Calculated properties

When the (11-20) surface of In2AsSb [P3m1] (8.9 Å film) is calculated with GGA-PBEsol, the ionization potential (IP) is 4.93 eV.

We ran GGA-PBEsol on the (11-20) surface plane of MgCdTe2 [R3m] (9.2 Å film) and found that its ionization potential (IP) is 5.59 eV.

When the (010) surface of CdMnZnTe3 [Imm2] (4.4 Å film) is calculated with GGA-PBEsol, the ionization potential (IP) is 4.70 eV.

When a two-dimensional structure of BiSbSeTe2 [R3m] (3 layers) is calculated with PBE+D3 (remark: doubtful), the ionization potential (IP) is 4.93 eV.

When a two-dimensional structure of InSbSTe2 [R3m] (2 layers) is calculated with r²SCAN+D3(BJ) (remark: doubtful), the ionization potential (IP) is 5.58 eV.

We ran r²SCAN on a two-dimensional structure of Ga2SeS [P3m1] (3 layers) (remark: doubtful) and found that its ionization potential (IP) is 5.88 eV.

We ran LAK on the (10-10) surface plane of alpha-GaN (11.0 Å film) and found that its ionization potential (IP) is 5.92 eV. In experiments on GaN (P63mc), the ionisation energy is 7.5 eV (p-type; sum of electron affinity and band gap).

When a sheet of In2SeS [P-3m1] (2 layers) is calculated with PBE+D3(BJ), the ionization potential (IP) is 5.78 eV.

When the (11-20) surface plane of GeSi3C3Sn [R3m] (6.7 Å film) is calculated with GGA-PBEsol, the ionization potential (IP) is 4.60 eV.

When a two-dimensional structure of LiGaCl4 [C2/m] (3 layers) is calculated with HSE06@PBE, the ionization potential (IP) is 8.76 eV.

We ran r²SCAN on the (11-20) surface of InAlSb2 [P3m1] (6.7 Å film) and found that its ionization potential (IP) is 5.19 eV.

When the (10-10) surface plane of In5AlN6 [P31m] (15.6 Å film) is calculated with PW91, the ionization potential (IP) is 5.38 eV.

We ran GGA-PBE on a (11-20) film of GeTe (about 8 Å thick, with Pb for the outermost Ge) and found that its ionization potential (IP) is 4.18 eV.

We ran GGA-PBEsol on the (010) surface of InAl2GaAs3Sb [Cm] (4.2 Å film) and found that its ionization potential (IP) is 5.29 eV.

When the (001) surface plane of rock-salt MgS (10.4 Å film) is calculated with r²SCAN, the ionization potential (IP) is 5.82 eV.

When the (001) surface plane of cubic RbBH4 [F-43m] (7.0 Å film) is calculated with HSE, the ionization potential (IP) is 7.53 eV.